PBEsol on r2SCAN+rVV10 geometries gives a free-standing (-111) film of 8 cation layers cut from monoclinic (P21/c) HfO2 (with 4 H2O taken up on each face per 44 Å² cell) (remark: not checked against measurements; some molecules are loosely bound and turn easily; sensitive to the arrangement of H) an absolute electrostatic potential energy difference between the vacuum regions on either side of the slab of 0.00 eV.
PBEsol on r2SCAN+rVV10 geometries predicts that a free-standing (0001) film of 8 cation layers cut from α (corundum, R-3c) Al2O3 (indexed on a 4.8 × 4.8 × 13.0 Å cell, with 1 H2O taken up on each face per 20 Å² cell) (remark: not checked against measurements; sensitive to the arrangement of H) has an absolute electrostatic potential energy difference between the vacuum regions on either side of the slab of 0.01 eV.
r2SCAN+rVV10 gives an isolated slab of 6 cation layers cleaved from bulk rutile TiO2 (P42/mnm) along the (100) plane (2×2 cell, with 3 × (O replaced by NH) on each face per 54 Å² cell) (remark: not checked against measurements; sensitive to the arrangement of H) an absolute electrostatic potential energy difference between the vacuum regions on either side of the slab of 0.03 eV and an IE shift vs. bare film (from bulk Ev, avg. of both faces) of -1.46 eV.
PBEsol on r2SCAN+rVV10 geometries predicts that a free-standing β-Ga2O3 (010) slab (C2/m phase) with 10 cation layers (indexed on a 12.2 × 3.0 × 5.8 Å cell, with 7 HF taken up on each face per 69 Å² cell) (remark: not checked against measurements; sensitive to the arrangement of H) has an absolute electrostatic potential energy difference between the vacuum regions on either side of the slab of 0.00 eV.
r2SCAN on r2SCAN+rVV10 geometries gives an isolated slab of 6 cation layers cleaved from bulk rutile GeO2 (P42/mnm) along the (101) plane (2×1 cell, with 2 H2O taken up on each face per 46 Å² cell) (remark: not checked against measurements; sensitive to the arrangement of H) an absolute electrostatic potential energy difference between the vacuum regions on either side of the slab of 0.00 eV.
LDA on r2SCAN+rVV10 geometries predicts that a free-standing (111) film of 2 cation layers cut from monoclinic (P21/c) ZrO2 (with 4 H2O taken up on each face per 49 Å² cell) (remark: not checked against measurements; sensitive to the arrangement of H) has an absolute electrostatic potential energy difference between the vacuum regions on either side of the slab of 0.02 eV.
PBEsol on r2SCAN+rVV10 geometries gives a free-standing (010) film of 6 cation layers cut from polar orthorhombic (Pca21) Hf0.5Zr0.5O2 (polar axis c, Hf and Zr in alternate planes, with 2 H2O taken up on each face per 27 Å² cell) (remark: not checked against measurements; sensitive to the arrangement of H) an absolute electrostatic potential energy difference between the vacuum regions on either side of the slab of 0.00 eV.
r2SCAN on r2SCAN+rVV10 geometries gives a free-standing (10-10) film of 6 cation layers cut from wurtzite (P63mc) GaN (2×1 cell, with 2 HCl taken up on each face per 33 Å² cell) (remark: not checked against measurements; sensitive to the arrangement of H) an absolute electrostatic potential energy difference between the vacuum regions on either side of the slab of 0.00 eV.